Formula; Space group; System; Functional; Calculated electronic band gap [eV]
Sn2Fe2Ag4Se7S; Pm; under 2 GPa pressure; DFT (PBEsol); 0.00